trigonal Au3In2Ga4 (No. 164), (10-10) surface, d_slab = 7.7 Å by PBE → electron work function 4.18 eV
hexagonal TaMoS4 (No. 187), bromine substitutional on sulfur (next to 3 Ta), 1 in every 16 substituted by SevenNet-0 (machine-learned potential) (remark: doubtful: it includes the strain energy of another functional's geometry) → substitutional energy 0.06 eV
r-boron nitride, two-dimensional structure, 3 ML by LDA → CBM effective mass 0.49 mₑ
orthorhombic chromium(III) oxychloride (No. 59), neutral oxygen interstitial, 24-atom supercell by rev-vdW-DF2 → theoretical largest gap near EF 0.679 eV, theoretical occupied-unoccupied gap 0.679 eV [measured: undoped CrOCl (Pmmn): band gap 2.8 eV (bulk)]
ZnSiPAs (Cc), (010) surface, 7.7 Å film by PET-OMat-S (machine-learned potential) → E_surf 0.72 J/m²
C15 ZrMo2, neutral boron interstitial, 24-atom simulation cell, Zr-rich chemical potentials by PBEsol → formation energy E_f 1.32 eV
MnP-type iridium monosilicide (No. 62), (001) surface, d_slab = 6.3 Å by PET-OMat-S (machine-learned potential) → E_surf 1.93 J/m²
monoclinic In3Ga3P3Sb2As (No. 8) by PET-OMAD-S (machine-learned potential) → formation energy -0.17 eV per atom
InGa2P3 (I-4m2), neutral O interstitial, 30-atom cell, from the pure elements by PBEsol → formation energy E_f -1.39 eV
LuScO3 (P3m1), Al substituting for Sc, 1 in 6 by LDA → substitutional energy 1.99 eV
tetragonal ordered Hf0.5Zr0.5O2 (No. 115), neutral hafnium-site vacancy, 24-atom supercell, referenced to the pure elements by MACE-MPA-0 (machine-learned potential) → formation energy E_f 15.88 eV
trigonal ordered CdSe0.5Te0.5 (No. 156), (11-20) surface, d_slab = 4.5 Å by HSE06 → theoretical Eg^dir 2.948 eV